DFT results

[r²SCAN+rVV10] α-cristobalite SiO2(101) with 4.9 single silanols per nm², reaction O-Sn(NMe2)3* + H2S → O-Sn(NMe2)2(SH)* + HNMe2 (co-reactant's ligand exchange; following O-H* + Sn(NMe2)4 → O-Sn(NMe2)3* + HNMe2; the grafted Sn is bonded to one O of the surface), 1.63 nm² cell: highest occupied level of the slab (before the step, relative to vacuum) = -5.10 eV, lowest unoccupied level of the slab (before the step, relative to vacuum) = -1.63 eV, highest occupied level of the slab (after the step, with any gaseous product gone, relative to vacuum) = -5.82 eV, lowest unoccupied level of the slab (after the step, with any gaseous product gone, relative to vacuum) = -2.14 eV